At the rev-vdW-DF2 level, HNMe2 adsorbed on bare C54-TiSi2(001) (undissociated, 0.64 molecules/nm²) (remark: the thin slab distorts; the surface is metastable, as it has a lower form) shows a shortest interfacial N-Ti bond, adsorbate N to substrate Ti of 2.30 Å.
At the rev-vdW-DF2 level, SiMe3(NEt2) adsorbed on TiN(111), with a full layer of O in the places of the next N (undissociated, 1.08 molecules/nm²) (remark: an idealized termination; a bond of the surface opens) shows a shortest interfacial N-Ti bond, adsorbate N to substrate Ti of 2.16 Å.
According to vdW-DF2, N$_2$O adsorbed on the clean Ti(0001) surface (undissociated, 0.84 molecules/nm²) (remark: at best metastable, as a reacted form is lower in r2SCAN+rVV10) has a shortest interfacial N-Ti bond, adsorbate N to substrate Ti of 1.99 Å.
At the r2SCAN+rVV10 level, NH adsorbed on bare anatase TiO2(101) (coverage 0.86 per nm², intact) (remark: a bond of the surface opens) shows a shortest interfacial N-Ti bond, adsorbate N to substrate Ti of 2.02 Å, a shortest interfacial N-O bond, adsorbate N to substrate O of 1.40 Å and a largest Δd(N-H) on adsorption of -0.017 Å.